- 2×1-reconstructed silicon (001) surface passivated with hydrogen, reaction SnCl2(g) + H* → SnHCl2* (insertion in a surface bond) at a surface Ge atom next to Ge, cell area 2.36 nm²: transition-state theory on HSE06-D3(BJ)//r²SCAN+rVV10 (remark: not checked against measurements) log10 of the rate constant of crossing the barrier in s⁻¹ (from the adsorbed state, 800 °C) 6.4, log10 of the rate constant of crossing the barrier in s⁻¹ (from the adsorbed state, 1000 °C) 7.4
- amorphous SiO2 with 4.1 OH per nm², etch step (*O)2Si(OH)2 + H2O(g) + H2O(g) → (*O)Si(OH)3 + *OH + H2O(g) (H2O breaking the Si-O back bond, with a second H2O as the proton's relay), at a site where one Si atom starts bonded to O at 1.60, O at 1.63, O at 1.64, O at 1.64 Å, 1.45 nm² cell: transition-state theory on ωB97M-V//r²SCAN+rVV10 with a CCSD(T) cluster correction (remark: r2SCAN+rVV10 missed its lab check on barriers; a higher saddle may lie on the way; one patch of a glass that a learned potential made; one site of one small amorphous model; the surface is metastable, as it has a lower form) log10 of the rate constant of crossing the barrier in s⁻¹ (from the adsorbed state, 25 °C) -11.7, log10 of the rate constant of crossing the barrier in s⁻¹ (from the adsorbed state, 250 °C) -2.6, log10 of the rate constant of crossing the barrier in s⁻¹ (from the adsorbed state, 600 °C) 2.2
- Si(100)-(2×1), with one OH and one H on each dimer, and every OH on the same side of the row, reaction O-H* + SiH2Cl2 → O-SiH2Cl* + HCl (first ligand exchange), 1.18 nm² cell: transition-state theory on r²SCAN+rVV10 (remark: this method missed its lab check on barriers) log10 of the rate constant of crossing the barrier in s⁻¹ (from the adsorbed state, 300 °C) 7.8, log10 of the rate constant of crossing the barrier in s⁻¹ (from the adsorbed state, 400 °C) 8.4
- Ge(100)-(2×1), with one Br on each dimer atom, etch step (*Ge)GeBr3 → *GeBr + GeBr2(g) (GeBr2 leaving; once the site has reacted with 2 Br2), 1.28 nm² cell: transition-state theory on rev-vdW-DF2//r²SCAN+rVV10 (remark: r2SCAN+rVV10 missed its lab check on barriers; includes the strain of a crowded layer) log10 of the rate constant of crossing the barrier in s⁻¹ (25 °C) 9.8, log10 of the rate constant of crossing the barrier in s⁻¹ (250 °C) 11.1, log10 of the rate constant of crossing the barrier in s⁻¹ (600 °C) 11.8
- hydroxylated monoclinic ZrO2(-111), with 4.5 bridging OH per nm², reaction O-H* + BCl3 → O-BCl2* + HCl (first ligand exchange), 1.33 nm² cell: transition-state theory on rev-vdW-DF2//r²SCAN+rVV10 (remark: r2SCAN+rVV10 missed its lab check on barriers) log10 of the rate constant of crossing the barrier in s⁻¹ (from the adsorbed state, 100 °C) -2.0, log10 of the rate constant of crossing the barrier in s⁻¹ (from the adsorbed state, 200 °C) 1.0, log10 of the rate constant of crossing the barrier in s⁻¹ (from the adsorbed state, 300 °C) 3.0, log10 of the rate constant of crossing the barrier in s⁻¹ (from the adsorbed state, 400 °C) 4.4
- H/Si(001)-(2×1) with one subsurface C atom under the active site, reaction Ge2H6(g) + H* → GeH3* + GeH4(g) (exchange with a surface group; the molecule's Ge atom gives one of its own H atoms to the leaving group, and takes the surface's) at a surface Si atom, 2.36 nm² supercell: transition-state theory on ωB97M-V//r²SCAN+rVV10 with a CCSD(T) cluster correction (remark: not checked against measurements) log10 of the rate constant of crossing the barrier in s⁻¹ (from the adsorbed state, 800 °C) 5.6, log10 of the rate constant of crossing the barrier in s⁻¹ (from the adsorbed state, 1000 °C) 6.9
- amorphous Si3N4 with NH2 and NH surface densities of 4.3 and 4.3 nm⁻², etch step (*N)2SiF2 + HF(g) + NH3(g) → (*N)SiF3 + *NH + NH3(g) (HF breaking the Si-N back bond, with NH3 as the proton's relay; once the site has reacted with 1 HF), 1.16 nm² slab cell, reaction at the Si with starting bonds of 1.59 and 1.61 Å to F and 1.73 and 1.75 Å to N, of which the 1.75 Å one is cleaved: transition-state theory on rev-vdW-DF2//r²SCAN+rVV10 (remark: r2SCAN+rVV10 missed its lab check on barriers; a lower path may exist; its edge-sharing tetrahedra may be unusually reactive; one patch of a glass that a learned potential made; one site of one small amorphous model; the surface is metastable, as it has a lower form) log10 of the rate constant of crossing the barrier in s⁻¹ (from the adsorbed state, 25 °C) -11.5, log10 of the rate constant of crossing the barrier in s⁻¹ (from the adsorbed state, 250 °C) -2.0, log10 of the rate constant of crossing the barrier in s⁻¹ (from the adsorbed state, 600 °C) 3.0
- amorphous HfOF2, ligand transfer F* + AlCl(CH3)2 → CH3* + AlFCl(CH3), which hands CH3 to a top Hf atom (originally bonded to 6 F), 1.39 nm² cell: transition-state theory on ωB97M-V//r²SCAN+rVV10 (remark: r2SCAN+rVV10 missed its lab check on barriers; a higher saddle may lie on the way; a lower path may exist; one site of one small amorphous model; the barrier may be largely the molecule's release from another site; the products lie above the transition state) log10 of the rate constant of crossing the barrier in s⁻¹ (from the adsorbed state, 150 °C) -2.9, log10 of the rate constant of crossing the barrier in s⁻¹ (from the adsorbed state, 250 °C) -0.1, log10 of the rate constant of crossing the barrier in s⁻¹ (from the adsorbed state, 350 °C) 1.8
- β-ZrF4(100), ligand transfer F* + Hacac → acac* + HF, which hands acac to a top Zr atom (originally bonded to 6 F), 1.54 nm² cell: transition-state theory on rev-vdW-DF2//r²SCAN+rVV10 (remark: r2SCAN+rVV10 missed its lab check on barriers; the products lie above the transition state) log10 of the rate constant of crossing the barrier in s⁻¹ (from the adsorbed state, 150 °C) 6.8, log10 of the rate constant of crossing the barrier in s⁻¹ (from the adsorbed state, 250 °C) 8.0, log10 of the rate constant of crossing the barrier in s⁻¹ (from the adsorbed state, 350 °C) 8.8